{"compound": "the reaction Rh(C2H4)2(acac)* → Rh(C2H4)(acac)* + C2H4* on Rh(111) precovered with 10.2 O per nm²", "system": "1.57 nm² cell, acac: acetylacetonate", "method": "harmonic transition-state theory on optB88-vdW//rev-vdW-DF2", "remark": "the same calculation in rev-vdW-DF2 missed its lab check on clean surfaces' barriers; includes a transfer of charge that depends on the cell, and is probably overstated; may be too fast, as any rise to the separated fragments isn't counted", "log10 of the forward rate constant in s⁻¹ (200 °C)": 5.6, "log10 of the forward rate constant in s⁻¹ (300 °C)": 7.4, "log10 of the forward rate constant in s⁻¹ (400 °C)": 8.8}
{"compound": "ZrBr3* dissociation to ZrBr2* + Br* on the (110) face of Al-terminated D0₂₃ (ZrAl3-type) ZrAl3", "method": "harmonic transition-state theory on rev-vdW-DF2", "remark": "this method missed its lab check on barriers", "log10 of the forward rate constant in s⁻¹ (200 °C)": 9.8, "log10 of the forward rate constant in s⁻¹ (300 °C)": 10.3, "log10 of the forward rate constant in s⁻¹ (400 °C)": 10.7, "log10 of the backward rate constant in s⁻¹ (300 °C, per site at unit coverages)": 7.8}
{"compound": "ligand-dissociation step Ir(cyclo[CCHCHCHCH])(C2H4)2* ⟶ Ir(C2H4)2* + cyclo[CCHCHCHCH]* at the Ir(111) surface", "method": "harmonic transition-state theory on optB88-vdW//rev-vdW-DF2", "remark": "the same calculation in rev-vdW-DF2 missed its lab check on barriers; an adsorbate's ring lies on the surface, and has nearly left its metal; the saddle has no imaginary mode on a rigid slab; the saddle is mainly another motion than the bond's breaking", "log10 of the forward rate constant in s⁻¹ (200 °C)": 6.3, "log10 of the forward rate constant in s⁻¹ (300 °C)": 7.6, "log10 of the forward rate constant in s⁻¹ (400 °C)": 8.5}
{"compound": "reaction AlCl* + H* → Al* + HCl* on Al/Cu-terminated θ-CuAl2(101)", "method": "harmonic transition-state theory on RPBE//rev-vdW-DF2", "log10 of the forward rate constant in s⁻¹ (200 °C, per site at unit coverages)": -5.1, "log10 of the forward rate constant in s⁻¹ (300 °C, per site at unit coverages)": -1.9, "log10 of the forward rate constant in s⁻¹ (400 °C, per site at unit coverages)": 0.4, "log10 of the backward rate constant in s⁻¹ (300 °C, per site at unit coverages)": 11.2}
{"compound": "the reaction SiHCl3* → SiCl3* + H* on Ni/Si-terminated NiSi(111) precovered with 1.7 CH2CHCH2 per nm²", "system": "1.16 nm² cell", "method": "harmonic transition-state theory on optB88-vdW//rev-vdW-DF2", "remark": "the same calculation in rev-vdW-DF2 missed its lab check on clean surfaces' barriers; may be too fast, as any rise to the separated fragments isn't counted", "log10 of the forward rate constant in s⁻¹ (200 °C)": 9.3, "log10 of the forward rate constant in s⁻¹ (300 °C)": 9.8, "log10 of the forward rate constant in s⁻¹ (400 °C)": 10.1}
{"compound": "the reaction TiCl4* + Si* → TiCl3* + SiCl* on Si/Ti-terminated Ti5Si3(0001)", "method": "harmonic transition-state theory on rev-vdW-DF2", "remark": "this method missed its lab check on barriers; the program warned about an electronic state; only an estimate, as no saddle converged", "log10 of the forward rate constant in s⁻¹ (200 °C, per site at unit coverages)": 6.6, "log10 of the forward rate constant in s⁻¹ (300 °C, per site at unit coverages)": 7.7, "log10 of the forward rate constant in s⁻¹ (400 °C, per site at unit coverages)": 8.5, "log10 of the backward rate constant in s⁻¹ (300 °C, per site at unit coverages)": -0.2}
{"compound": "RuH2(PF3)4(ads) → RuH2(PF3)3(ads) + PF3(ads) on RuAl(100) (Al termination, Al precoverage 14.9 nm⁻²)", "system": "surface cell area 1.61 nm²", "method": "harmonic transition-state theory on RPBE//rev-vdW-DF2", "remark": "the layer is metastable; may be too fast, as any rise to the separated fragments isn't counted; the reactant is unbound in this method, so this means little", "log10 of the forward rate constant in s⁻¹ (200 °C)": 7.1, "log10 of the forward rate constant in s⁻¹ (300 °C)": 8.3, "log10 of the forward rate constant in s⁻¹ (400 °C)": 9.1}
{"compound": "surface step (CH3)2NNH2* + O* → CH3N(CH2)NH2* + OH* on an Mo(110) slab carrying 10.7 preadsorbed O atoms per nm²", "system": "surface cell area 1.12 nm²", "method": "harmonic transition-state theory on optB88-vdW//rev-vdW-DF2", "remark": "the same calculation in rev-vdW-DF2 missed its lab check on clean surfaces' barriers; the layer rearranges into a higher form than its reference, and a lower one may exist; the layer has a lower arrangement that the search missed; may be too fast, as any rise to the separated fragments isn't counted", "log10 of the forward rate constant in s⁻¹ (200 °C, per site at unit coverages)": -8.2, "log10 of the forward rate constant in s⁻¹ (300 °C, per site at unit coverages)": -4.5, "log10 of the forward rate constant in s⁻¹ (400 °C, per site at unit coverages)": -2.0}
{"compound": "reaction CH3N(C)CH2C(CH3)O* + O* → CH3N(C)CH2C(CH2)O* + OH* on the Ni(111) surface", "method": "harmonic transition-state theory on rev-vdW-DF2", "remark": "this method missed its lab check on barriers; the barrier may be too low, as DFT didn't follow the whole path", "log10 of the forward rate constant in s⁻¹ (200 °C, per site at unit coverages)": 7.0, "log10 of the forward rate constant in s⁻¹ (300 °C, per site at unit coverages)": 8.1, "log10 of the forward rate constant in s⁻¹ (400 °C, per site at unit coverages)": 8.8, "log10 of the backward rate constant in s⁻¹ (300 °C, per site at unit coverages)": 6.0}
{"compound": "Langmuir–Hinshelwood step ZrF4* + H* → ZrF3* + HF* on Si-terminated ZrSi2(021) (axes c < a < b)", "method": "harmonic transition-state theory on RPBE//rev-vdW-DF2", "remark": "the path's real top is probably higher; only an estimate, as no saddle converged", "log10 of the forward rate constant in s⁻¹ (200 °C, per site at unit coverages)": -3.0, "log10 of the forward rate constant in s⁻¹ (300 °C, per site at unit coverages)": 0.1, "log10 of the forward rate constant in s⁻¹ (400 °C, per site at unit coverages)": 2.3, "log10 of the backward rate constant in s⁻¹ (300 °C, per site at unit coverages)": 9.5}
{"compound": "CH3CH(CH2)CH3* → CH3C(CH2)CH3* + H* on the Al-terminated NiAl(100) surface", "method": "harmonic transition-state theory on rev-vdW-DF2", "remark": "this method missed its lab check on barriers; the barrier may be too low, as DFT didn't follow the whole path", "log10 of the forward rate constant in s⁻¹ (200 °C)": 6.1, "log10 of the forward rate constant in s⁻¹ (300 °C)": 7.4, "log10 of the forward rate constant in s⁻¹ (400 °C)": 8.2, "log10 of the backward rate constant in s⁻¹ (300 °C, per site at unit coverages)": 4.0}
{"compound": "the reaction cyclo[CH2CH2CH2CH2CH2CH]* → cyclo[CH2CH2CH2CH2CHCH]* + H* on Pt(111)", "method": "harmonic transition-state theory on optB88-vdW//rev-vdW-DF2", "remark": "the same calculation in rev-vdW-DF2 missed its lab check on barriers", "log10 of the forward rate constant in s⁻¹ (200 °C)": 4.3, "log10 of the forward rate constant in s⁻¹ (300 °C)": 5.8, "log10 of the forward rate constant in s⁻¹ (400 °C)": 6.9, "log10 of the backward rate constant in s⁻¹ (300 °C, per site at unit coverages)": 4.4}
{"compound": "reaction Si2H6* → SiH3SiH2* + H* on Si-terminated Mo3Si(110) precovered with 3.7 PF3 per nm²", "system": "surface cell area 1.35 nm²", "method": "harmonic transition-state theory on rev-vdW-DF2", "remark": "this method missed its lab check on clean surfaces' barriers; the layer rearranges into a higher form than its reference, and a lower one may exist", "log10 of the forward rate constant in s⁻¹ (200 °C)": 12.4, "log10 of the forward rate constant in s⁻¹ (300 °C)": 12.6, "log10 of the forward rate constant in s⁻¹ (400 °C)": 12.7, "log10 of the backward rate constant in s⁻¹ (300 °C, per site at unit coverages)": 8.4, "log10 of the reaction probability per collision from the gas (300 °C, if the layer doesn't block it)": 0.0}
{"compound": "H abstraction from HCOOH* forming HCOO* and H* on Ru(0001) functionalized with 2.5 acac per nm²", "system": "1.59 nm² cell, acac: acetylacetonate", "method": "harmonic transition-state theory on optB88-vdW//rev-vdW-DF2", "remark": "the same calculation in rev-vdW-DF2 missed its lab check on clean surfaces' barriers", "log10 of the forward rate constant in s⁻¹ (200 °C)": 12.3, "log10 of the forward rate constant in s⁻¹ (300 °C)": 12.7, "log10 of the forward rate constant in s⁻¹ (400 °C)": 12.9, "log10 of the backward rate constant in s⁻¹ (300 °C, per site at unit coverages)": -0.6}
{"compound": "the reaction Si2H6* → SiH3SiH2* + H* on Si-terminated tetragonal MoSi2(112) precovered with 16.9 F per nm²", "system": "1.24 nm² cell", "method": "harmonic transition-state theory on RPBE//rev-vdW-DF2", "remark": "the surface itself rearranges; the layer has a lower arrangement that the search missed; the layer rearranges into a higher form than its reference, and a lower one may exist; may include a further rebuilding of the surface; the reactant is unbound in this method, so this means little", "log10 of the forward rate constant in s⁻¹ (200 °C)": -8.6, "log10 of the forward rate constant in s⁻¹ (300 °C)": -5.1, "log10 of the forward rate constant in s⁻¹ (400 °C)": -2.7}
{"compound": "the reaction SiCl3* → SiCl2* + Cl* on Ni-terminated δ-Ni2Si(100) (axes b < a < c) precovered with 5.7 SiCl per nm²", "system": "1.05 nm² cell", "method": "harmonic transition-state theory on optB88-vdW//rev-vdW-DF2", "remark": "the same calculation in rev-vdW-DF2 missed its lab check on clean surfaces' barriers; the layer rearranges into a higher form than its reference, and a lower one may exist", "log10 of the forward rate constant in s⁻¹ (200 °C)": 11.7, "log10 of the forward rate constant in s⁻¹ (300 °C)": 11.9, "log10 of the forward rate constant in s⁻¹ (400 °C)": 12.0, "log10 of the backward rate constant in s⁻¹ (300 °C, per site at unit coverages)": 5.9}